Calculated properties

a polar Pca2_1 Hf₀.₅Zr₀.₅O₂(001) slab between the C faces of two TaC(111) electrodes shorted together (8 cation planes thick, ordered alloy, rock-salt TaC strained to fit the film, single domain, polarization counted from cubic fluorite, at the interface that the polarization points toward) was studied in r2SCAN+rVV10 (remark: not checked against measurements; an electrode reconstructed; an interface reacted; the film reconstructed here), where its areal density of contacts from the film's Hf to the electrode's C equals 13.9 per nm², its shortest length of contacts from the film's Hf to the electrode's C equals 2.17 Å, its mean length of contacts from the film's Hf to the electrode's C equals 2.56 Å, its areal density of contacts from the film's Zr to the electrode's C equals 11.4 per nm², its shortest length of contacts from the film's Zr to the electrode's C equals 2.19 Å and its mean length of contacts from the film's Zr to the electrode's C equals 2.56 Å.